Computed values

compound; symmetry; system; theory; remark; result
HfC; Fm-3m; Nb_{Hf}; DFT-r2SCAN; -; "partial charge on niobium from Bader analysis 1.93 e; Nb site moment, m(Nb) 0 μB; Ω_rel -3.0 Å³; d_min(Nb-C) 2.28 angstrom"
Os; P63/mmc; Nb_{Os}; DFT-r2SCAN; -; "partial charge on niobium from Bader analysis 1.43 e; Nb site moment, m(Nb) 0 μB; Ω_rel 3.3 Å³; d_min(Nb-Os) 2.70 angstrom"
Nb adatom on free-standing 1T-phase PtSe2 monolayer with a single Pt monovacancy; -; adatom site after deposition from below; r2SCAN+rVV10; -; "Bader partial charge of niobium 1.58 e; Hirshfeld-partitioned spin magnetization on Nb 0.64 μB; net spin magnetization 1 μB; d_min(Nb–Se) 2.49 angstrom; d_min(Nb–Pt) 2.96 angstrom"
single interstitial Nb atom in a-Ta50Si20N30; -; starting positions at the largest voids, after relaxation, mean over sites; DFT-r2SCAN; a learned potential made the glass; "q_Bader(Nb) at the energy minimum 1.09 e; volume of the Bader basin of Nb at its resting site 13.6 Å³; m_Nb at the local minimum 0 μB; separation of the niobium atom from its closest neighbor in the relaxed state 2.12 angstrom"